Simulation summary

## Mo3Si [Pm-3n], substrate-free layer, 1.41 nm thick, parallel to the (100) plane, 11 atomic layers, both faces Mo/Si-terminated, 300 K, current along the less conductive in-plane <100> axis
PBEsol + non-self-consistent spin-orbit coupling on rescaled r²SCAN geometries results
remark: not checked against measurements
ballistic conductance per width (Fermi level shifted by -0.2 eV): 11.0 G₀/nm
ballistic conductance per width (Fermi level shifted by -0.1 eV): 12.4 G₀/nm
ballistic conductance per width (Fermi level shifted by +0.1 eV): 13.0 G₀/nm
ballistic conductance per width (Fermi level shifted by +0.2 eV): 12.8 G₀/nm

## NiSi [Pnma], substrate-free layer, 1.28 nm thick, parallel to the (100) plane, 20 atomic layers, both faces Si-terminated and cut 0.87 Å above the next Ni layer, with 5.4 N atoms/nm² adsorbed in an ordered layer on the top face, 300 K, current along [010]
r²SCAN results
remark: not checked against measurements; partly reconstructed from the ideal cut; magnetic here, unlike the bulk, perhaps spuriously; functionals differ widely on its moments
ballistic conductance per width: 8.25 G₀/nm
ballistic conductance per cross-sectional area: 0.500 ×10¹⁵ S/m²
ratio to the bulk's ballistic conductance per area: 0.882
ratio to the bulk's conductivity (at the same constant relaxation time): 0.489
share of the ballistic conductance in the majority spin channel: 52 %
ratio to the clean film's ballistic conductance (along the same crystal direction): 0.969

## Os2Al3 [I4/mmm], substrate-free layer, 0.66 nm thick, parallel to the (110) plane, 3 atomic layers, 300 K, current along [1-10]
r²SCAN results
remark: not checked against measurements
ballistic conductance per width (Fermi level shifted by -0.2 eV): 5.79 G₀/nm
ballistic conductance per width (Fermi level shifted by -0.1 eV): 6.77 G₀/nm
ballistic conductance per width (Fermi level shifted by +0.1 eV): 6.20 G₀/nm
ballistic conductance per width (Fermi level shifted by +0.2 eV): 5.41 G₀/nm

## Pt2Al3 [P-3m1], substrate-free layer, 2.08 nm thick, parallel to the (0001) plane, 20 atomic layers, both faces Al-terminated and cut 0.97 Å above the next Pt layer, 300 K, current along [11-20]
PBEsol on rescaled r²SCAN geometries results
remark: not checked against measurements
ballistic conductance per width (Fermi level shifted by -0.2 eV): 13.9 G₀/nm
ballistic conductance per width (Fermi level shifted by -0.1 eV): 13.3 G₀/nm
ballistic conductance per width (Fermi level shifted by +0.1 eV): 11.8 G₀/nm
ballistic conductance per width (Fermi level shifted by +0.2 eV): 11.2 G₀/nm

## ZrN [Fm-3m], substrate-free layer, 2.98 nm thick, parallel to the (100) plane, 13 atomic layers, 300 K, current along [001]
RPBE on rescaled r²SCAN geometries results
remark: not checked against measurements
ballistic conductance per width: 36.6 G₀/nm
ballistic conductance per cross-sectional area: 0.945 ×10¹⁵ S/m²
ratio to the bulk's ballistic conductance per area: 0.917
ratio to the bulk's conductivity (at the same constant relaxation time): 0.838

## Pd2Al3 [P-3m1], substrate-free layer, 0.52 nm thick, parallel to the (0001) plane, 5 atomic layers, both faces Al-terminated and cut 1.02 Å above the next Pd layer, 300 K, current along [1-100]
PBEsol on rescaled r²SCAN geometries results
remark: not checked against measurements
ballistic conductance per width: 4.68 G₀/nm
ballistic conductance per cross-sectional area: 0.704 ×10¹⁵ S/m²
ratio to the bulk's ballistic conductance per area: 1.24
ratio to the bulk's conductivity (at the same constant relaxation time): 1.25

## NbSi2 [P6222], substrate-free layer, 1.76 nm thick, parallel to the (0001) plane, 8 atomic layers, 300 K, current along [10-10]
r²SCAN results
remark: not checked against measurements
ballistic conductance per width (Fermi level shifted by -0.2 eV): 8.96 G₀/nm
ballistic conductance per width (Fermi level shifted by -0.1 eV): 8.65 G₀/nm
ballistic conductance per width (Fermi level shifted by +0.1 eV): 8.88 G₀/nm
ballistic conductance per width (Fermi level shifted by +0.2 eV): 8.89 G₀/nm

## Al2Sc [Fd-3m], free-standing 2.4 nm thick (111) film, 21 atomic layers, both faces Al-terminated and cut 1.64 Å above the next Sc layer, 300 K, current along [10-1]
PBEsol on rescaled r²SCAN geometries results
remark: not checked against measurements
ballistic conductance per width: 13.8 G₀/nm
ballistic conductance per cross-sectional area: 0.446 ×10¹⁵ S/m²
ratio to the bulk's ballistic conductance per area: 0.818
ratio to the bulk's conductivity (at the same constant relaxation time): 0.637

## Al3Ir [P63/mmc], substrate-free layer, 0.77 nm thick, parallel to the (0001) plane, 6 atomic layers, both faces Al-terminated and cut 1.32 Å above the next Al/Ir layer, 300 K, current along [11-20]
r²SCAN results
remark: not checked against measurements; magnetic here, unlike the bulk, perhaps spuriously; another spin state competes
ballistic conductance per width (Fermi level shifted by -0.2 eV): 5.68 G₀/nm
ballistic conductance per width (Fermi level shifted by -0.1 eV): 5.84 G₀/nm
ballistic conductance per width (Fermi level shifted by +0.1 eV): 5.14 G₀/nm
ballistic conductance per width (Fermi level shifted by +0.2 eV): 4.73 G₀/nm

## NbP [I41md], free-standing 1.75 nm thick (112) film, 16 atomic layers, unlike faces with the top one Nb-terminated, 300 K, current along [1-10]
PBEsol on rescaled r²SCAN geometries results
remark: not checked against measurements; functionals differ widely on its moments
ballistic conductance per width: 3.54 G₀/nm
ballistic conductance per cross-sectional area: 0.158 ×10¹⁵ S/m²
ratio to the bulk's ballistic conductance per area: 2.19
ratio to the bulk's conductivity (at the same constant relaxation time): 1.05

## Pt2Si [I4/mmm], substrate-free layer, 1.65 nm thick, parallel to the (101) plane, 15 atomic layers, both faces Pt-terminated and cut 0.82 Å above the next Si layer, 300 K, current along [1-1-1]
PBEsol + non-self-consistent spin-orbit coupling on rescaled r²SCAN geometries results
remark: not checked against measurements
ballistic conductance per width: 11.0 G₀/nm
ballistic conductance per cross-sectional area: 0.518 ×10¹⁵ S/m²
ratio to the bulk's ballistic conductance per area: 0.684
ratio to the bulk's conductivity (at the same constant relaxation time): 0.495

## TaP [I41md], substrate-free layer, 0.57 nm thick, parallel to the (001) plane, 4 atomic layers, unlike faces with the top one Ta-terminated, with 9 F atoms/nm² adsorbed in an ordered layer on the top face, 300 K, current along the more conductive in-plane <100> axis
PBEsol on rescaled r²SCAN geometries results
remark: not checked against measurements
ballistic conductance per width (Fermi level shifted by -0.2 eV): 6.45 G₀/nm
ballistic conductance per width (Fermi level shifted by -0.1 eV): 5.85 G₀/nm
ballistic conductance per width (Fermi level shifted by +0.1 eV): 5.93 G₀/nm
ballistic conductance per width (Fermi level shifted by +0.2 eV): 4.93 G₀/nm